Si dangling bond back-bonded to three Si atoms near the SiO<sub>2</sub>/Si(001) interface (model 3), 0.8 Å into the Si from interface 2, total charge 0, reaction: Si• + H2 → Si-H + H
functional: r2SCAN + harmonic transition-state theory
remark: one path at one site in one model; a doubtful saddle; no saddle lies above both ends; only H's modes are counted; no tunnelling; the same calculation in HSE06 missed its lab check
kinetic isotope effect on the forward rate, hydrogen over deuterium (at 125 °C): 2.9
kinetic isotope effect on the forward rate, hydrogen over deuterium (at 400 °C): 1.9

non-crystalline In–Ga–Zn oxide with [In]:[Ga]:[Zn] = 4:2:3, In atom (neighbours O at 2.12, 2.13, 2.15 and 2.22 Å; H at 1.87 Å; nearest metal In at 3.10 Å; 1.87 Å from the defect) at an O vacancy holding one H (charge +1; as H on metal; the missing O was bonded to 2 In and 1 Zn; nearest metals In at 2.0 Å, Zn at 2.1 Å, In at 2.1 Å, Ga at 3.5 Å and In at 3.5 Å)
functional: LAK on r2SCAN geometries
remark: such values missed their lab check, which had only other elements; a learned potential made the glass
quadrupole coupling C_Q of ¹¹⁵In: 158 MHz
field-gradient asymmetry η: 0.67

hexagonal PtSrAs (#194), r2SCAN structure
functional: r2SCAN+SOC + Boltzmann transport with a constant mean free path
remark: the same calculation in r2SCAN missed its lab check; so anisotropic that a polycrystal's value can lie far from the mean
apparent carrier density from the size of the mean Hall coefficient at 295 K: 0.864 ×10²² cm⁻³
Hall mobility at 295 K per nm of mean free path: 4.62 cm²/(V s)

(Ca, Nb)-codoped w-GaN with Ca on 16.7% and Nb on 8.33% of cation sites, stress-free, one quasi-random Ga36Ca8Nb4N48 cell
functional: r2SCAN+rVV10
effective coordination number of N: 3.6
mean bond length of N: 1.972 Å

a-SiO<sub>2</sub> slab with 4.1 surface OH per nm², reaction O-[C4H12NSi]* + HfCp(NMe2)3 → O-Hf(C5H5)(NMe2)2* + [C4H12NSi]NMe2 (HfCp(NMe2)3 = (cyclopentadienyl)tris(dimethylamido)hafnium) at a full inhibitor layer of bis(dimethylamino)dimethylsilane (bound by SiMe2(NMe2)2 + H* → SiC4H12N* + C2H7N; 2.1 per nm²), 1.45 nm² cell, gas at 10 Pa
functional: transition-state theory on r2SCAN+rVV10
remark: not checked against measurements; an unconfirmed saddle; one patch of a glass that a learned potential made; the slab has a lower form; with estimated vibrations
log10 of the prefactor of the reaction from the adsorbed state in s⁻¹ (250 °C): 9.8
log10 of the rate constant of the reaction from the adsorbed state in s⁻¹ (250 °C): -14.3

gas-phase oxidative addition Ru(C2H5)Cp(CO) + SiH2Cl2 → RuH(SiHCl2)(C2H5)Cp(CO)
functional: ωB97X-D3(BJ)
activation entropy at 298 K and 1 bar (from separated reactants, singlet path): -160.8 J/(mol K)
zero-point contribution to the activation enthalpy (from separated reactants, singlet path): 2.8 kJ/mol

cobalt disilicide, (112) surface plane, fluorite structure, unreconstructed, terrace ending in a whole Si-Co-Si layer, vicinal to (111), lowest-energy edge termination in PBEsol at midway chemical potentials, whose least coordinated atom is Si with 5 neighbours, with 1 more Si atom per period than the crystal and its terraces would have
functional: RPBE on rescaled PBEsol geometries
remark: not checked against measurements
surface energy (chemical potentials midway between the pure elements' limits): 1.6 J/m2

the aqueous cleavage of the Nb-O bond of NbO(OH)2-ONbO(OH)2 (a cluster model of Nb2O5) by HF with H3O⁺, 3 further explicit waters, etchant at 1 mol/L, its parts already together, a path on which the metal first binds the new group
functional: LC-ωPBE-D3(BJ)/SMD//B3LYP-D4
remark: this method missed its lab check; includes the metal's uptake of water; the metal may hold too few waters; forms with a further bridge, which can be much lower, were left out
Gibbs energy of the reactant complex relative to the separated reactants (25 °C): -32.6 kJ/mol
Gibbs energy of the first transition state relative to the separated reactants (Nb-F forms and H transfer, 25 °C): -7.8 kJ/mol
Gibbs energy of the intermediate relative to the separated reactants (with the bond whole and a new group other than water on the metal, 25 °C): -67.9 kJ/mol
Gibbs energy of the second transition state relative to the separated reactants (Nb-O breaks, 25 °C): -36.2 kJ/mol
Gibbs energy of the product complex relative to the separated reactants (25 °C): -54.6 kJ/mol

cubic niobium (#229), freestanding 1.15-nm-thick (111)-oriented thin film, 12 atomic layers, 300 K, current along [1-21]
functional: RPBE on rescaled r2SCAN geometries
remark: not checked against measurements; functionals differ widely on its moments
ballistic conductance per width: 7.20 G₀/nm
ballistic conductance per cross-sectional area: 0.482 ×10¹⁵ S/m²
ratio to the bulk's ballistic conductance per area: 0.261
ratio to the bulk's conductivity (at the same constant relaxation time): 0.0967

vapor-phase ligand metathesis of MoO₂F₂ with AlCl₃ giving MoO₂ClF and AlCl₂F
functional: r2SCAN-D4//ωB97X-D3(BJ)
remark: not checked against measurements
reaction enthalpy at 298 K: -22.4 kJ/mol

Ge dangling bond with three Ge back-bonds in the near-interface region of Ge(001) covered by Al<sub>2</sub>O<sub>3</sub>, 0.3 Å into the Ge from interface 1, the upper (001) face of Ge against Al2O3
functional: TASK
remark: one site in one model; includes a wider rearrangement of the stack; the same calculation in HSE06 failed its lab check on Si and SiC
transition level above valence band of Ge (+1/-1): 0.69 eV

gas-phase DEA reaction e⁻ + NI → N + I⁻
functional: ωB97M-V//ωB97X-D3(BJ)
remark: not checked against measurements
thermochemical threshold energy at 0 K: -1.37 eV

gas-phase dissociation c-C4HF7 → c-C4F7 + H, parent molecule: heptafluorocyclobutane
functional: r2SCAN-D4//ωB97X-D3(BJ)
remark: not checked against measurements
bond dissociation energy at 0 K: 3.95 eV

elementary step *Al(CH<sub>3</sub>)<sub>3</sub>Cl + *MoCl<sub>3</sub> → *Al(CH<sub>3</sub>)<sub>2</sub>Cl + *Mo(CH<sub>3</sub>)Cl<sub>3</sub> on the Mo(111) surface
functional: r2SCAN+rVV10//rev-vdW-DF2
remark: this method puts whole depositions too far uphill
reaction energy (each species adsorbed separately): -1.16 eV

single N adatom on monolayer MoS<sub>2</sub>
functional: r2SCAN+rVV10
remark: this method missed its lab check on barriers; the adatom is metastable, as it's lower once it enters or rearranges the surface
hopping diffusion barrier in the easiest direction: 1.170 eV

alpha-alumina (#167), v<sub>Al</sub>, net spin 2 μB at charge -1 and 1 μB at charge -2, in a metastable form at charge -1
functional: HSE06 + one-dimensional multiphonon theory
remark: the carrier changes its orbital on the way; from an extrapolated curve; near or past the s-wave limit, so it only shows fast capture; such values missed their lab check badly, and real capture can be far faster
direct multiphonon capture cross-section at 300 K (hole capture at charge -2): 6e-14 cm²
direct multiphonon capture cross-section at 150 K (hole capture at charge -2): 1.1e-13 cm²
direct multiphonon capture cross-section at 450 K (hole capture at charge -2): 4.3e-14 cm²
direct multiphonon capture coefficient at 300 K (hole capture at charge -2): 4.8e-07 cm³/s
activation energy of the capture cross-section near 300 K (hole capture at charge -2): -0.02 eV

NH<sub>3</sub> adsorbed on Si(110)-(1×1)-H with monolayer H termination of the top Si atoms, coverage 0.80 per nm², intact
functional: CCSD(T)-corrected RPA+rSE//r2SCAN+rVV10
remark: not checked against measurements
adsorption energy (negative if bound): -0.15 eV

the gas-phase dissociative ionization e⁻ + HfCl2(NH2)2 → HfCl(NH2)2 + Cl⁺ + 2 e⁻
functional: PBE0-D3(BJ)//ωB97X-D3(BJ)
remark: not checked against measurements
thermochemical threshold energy at 0 K: 18.28 eV

elementary step CH<sub>2</sub>CHCH<sub>2</sub>* + O* → CH<sub>2</sub>CCH<sub>2</sub>* + OH* on Cu(111)
functional: harmonic transition-state theory on RPBE//rev-vdW-DF2
log10 of the forward rate constant in s⁻¹ (200 °C, per site at unit coverages): 1.9
log10 of the forward rate constant in s⁻¹ (300 °C, per site at unit coverages): 3.8
log10 of the forward rate constant in s⁻¹ (400 °C, per site at unit coverages): 5.2
log10 of the backward rate constant in s⁻¹ (300 °C, per site at unit coverages): 7.6

Cl-passivated Ge(111), reaction SiH2(g) + Cl* → SiH2Cl* (insertion in a surface bond) at a surface Ge atom, 1.25 nm² cell
functional: r2SCAN+rVV10
remark: not checked against measurements; a barrierless path may exist; a structure isn't fully relaxed; other bonds change too; the products lie above the transition state; the saddle covers only part of the step
transition-state energy (relative to the separated reactants): -2.08 eV

clean ruthenium (0001) surface, reaction HfCp(OMe)3 → Hf(C5H5)(OMe)2* + OMe* (HfCp(OMe)3 = (cyclopentadienyl)trimethoxohafnium), 1.01 nm² cell
functional: optB88-vdW//r2SCAN+rVV10
remark: not checked against measurements
reaction energy (from the separated reactants to the adsorbed products, with the surface annealed): -2.30 eV

MoCl<sub>5</sub>/SiH<sub>3</sub>Cl thermal ALD process for MoSi<sub>2</sub> on Si-terminated hexagonal MoSi<sub>2</sub>(10-11), doses: 10 Pa for 2 s then 100 Pa for 10 s, with 5 s purges
functional: a mean-field microkinetic model on r2SCAN+rVV10//rev-vdW-DF2 (worse than guessing on published processes)
remark: this model missed its lab check; some by-products' volatility is assumed; saturation is unsure, as dense layers rebuild the surface; no growth of MoSi2; that may be false, as this functional puts deposition too far uphill
net Mo growth per cycle (100 °C): 0.00 atoms/nm²
net Si growth per cycle (100 °C): 0.00 atoms/nm²

B3 aluminum phosphide, O<sub>P</sub>
functional: HSE06
remark: this method missed its lab check
highest stable charge: 1 e
lowest stable charge: -1 e

the reaction Ti(N(CH3)2)3(Cp)* → Ti(CH3NCH2)(N(CH3)2)2(Cp)* + H* on Si-terminated TiSi(210) (axes b < c < a)
functional: r2SCAN+rVV10//rev-vdW-DF2
remark: this method puts whole depositions too far uphill
reaction energy (each species adsorbed separately): 0.23 eV